Simulation summary

HSE06 predicts that monoclinic Na₂LiBO₃ in P2₁/m has a calculated smallest direct band-gap energy Eg,dir of 5.56 eV.
r2SCAN predicts that tetragonal SrLu₂BeO₅ in I4/mcm (spin-paired calculation) has a volumetric mass density of 8.64 g/cc and a cohesive energy (E_coh) of 6.62 eV atom⁻¹.
r2SCAN gives rhombohedral Ni₃BiSbS₂ in R3̄m a magnetic moment per atom of 0.0 μB/atom.
r2SCAN predicts that monoclinic Li₄TiTcO₆ in C2 has a calculated smallest direct band-gap energy Eg,dir of 1.82 eV.
PBE gives orthorhombic EuCr₂SiB₅ in Imm2 an enthalpy of formation of -0.4 eV atom⁻¹.
r2SCAN gives rhombohedral RbBaAuC₄ in R3m a magnetic moment per atom of 0.0 μB/atom.
r2SCAN predicts that rhombohedral Ce₂Rh₃Si in R3̄m has a largest site-resolved magnetic moment of 0.44 Bohr magnetons, a saturation magnetic polarisation Js of 0.00 T, a magnitude of the spin polarization at the Fermi level of 0.0 % and an E(lowest non-FM order) − E(FM) of -2 meV per magnetic atom.
r²SCAN+rVV10 predicts that NaMn2SbTe in P1 has a current spin polarization P (maximized over direction) of 0.0 %, a maximum altermagnetic spin splitting of 0.00 eV and an avg. altermagnetic splitting ΔE_avg of 0.000 eV.
HSE06 predicts that NaCN in Imm2 has a calculated band gap Eg of 7.1 eV.
r2SCAN gives orthorhombic TaWFeB₂ in Cmmm a magnetic moment per atom of 0.0 μB/atom.
r²SCAN+U fit to orders, mean field predicts that DyMnO3 in Pnma has a TC^MFA (total-energy mapping) of 155 K.
PBE gives tetragonal OsBeSi in I4mm a magnetic moment per atom of 0.0 μB/atom.
r²SCANh predicts that monoclinic Ca₂YNbO₆ in P2₁ has a calculated band gap Eg of 5.2 eV.
r2SCAN predicts that rhombohedral Mg₂AlB₂ in R3̄m has a magnetic moment per atom of 0.0 μB/atom.
r²SCAN+U gives Mn2TiO5 in Cc a volumetric mass density of 4.69 g/cc.
r²SCAN+rVV10 predicts that rhombohedral Eu₃PI₃ in R3̄c has a magnetic moment per atom of 3.0 μB/atom.